CdNi4Y (space group F-43m) / GGA-PBEsol / density of states within about 0.2 eV of the Fermi level: 0.748 states/eV per atom
thortveitite-type In2Ge2O7 (space group C2/m), +4.5% shear strain between [001] and [010] / r2SCAN+D3(BJ) / energy relative to the unstrained cell: 5.356 meV/atom / shear stress: 2.949 GPa
Al5CrTi6 (space group P2/m) / r²SCAN / density of states within about 0.4 eV of the Fermi level: 0.807 states/eV per atom
CuInSbSe4 (space group Imma) / GGA-PBEsol / bulk modulus: 66 GPa
SnAl2MgO6 (space group P-3m1) / r2SCAN+D3(BJ) / calculated smallest direct gap: 0.532 eV
Ti2Tl2O7 (space group C2/m), lattice fixed to that of In2Ti2O7 / DD-r2SCANH / calculated smallest direct gap: 4.232 eV
Au2CdGeTe4 (space group Amm2) / PBEsol+D3(BJ) / calculated band gap: 0.00 eV
Xe (space group Im-3m), at 4.5 GPa / HSE06+D3 / calculated smallest direct gap: 7.702 eV; vs experiment: Xe (solid, Fm-3m) at ambient pressure: band gap 9.3 eV (55 K)
SnW3Ta2 (space group Cmmm) / PET-OMat-S (machine-learned potential) / shear modulus (Hill average): 57.75 GPa / Young's modulus (Hill average): 159.5 GPa / Poisson's ratio (Hill average): 0.381 / longitudinal speed of sound in a polycrystal: 4.283 km/s / transverse speed of sound in a polycrystal: 1.880 km/s / elastic Debye temperature: 243.5 K
AlRh2W (space group P4/mmm) / HSE / bulk modulus: 273 GPa
PbSn3Co2 (space group Fmm2), lattice fixed to that of Rh2Sn3Pb / r²SCAN / bulk modulus: 65 GPa
Fe3Ta2Zr (space group P4/mmm), magnetic ordering: ferromagnetic / GGA-PBEsol / net moment: 0.32 μB/atom
NbCuS3 (space group P21/m) / HSE06+D3(BJ) (remark: doubtful) / calculated band gap: 0.38 eV
Ni5CoS8 (space group F-43m), uniaxial [110] strain of +1.6% / PET-MAD-S 1.6 (machine-learned potential) / energy relative to the unstrained cell: 1.706 meV/atom / uniaxial stress, positive in tension: 2.301 GPa
silicon(IV) selenide (SiSe2) (space group P-3m1) / rev-vdW-DF2 / onset of strong absorption (10 per μm): 1.840 eV / reflectance at 589 nm: 33.55 % / refractive index at 589 nm: 3.656 / extinction coefficient at 589 nm: 0.574 / refractive index at 193 nm: 1.729 / extinction coefficient at 193 nm: 2.828
NbNi2Ge2 (space group I4/mmm) / GGA-PBEsol / lowest optical phonon at the zone centre (negative if imaginary): 129.7 cm⁻¹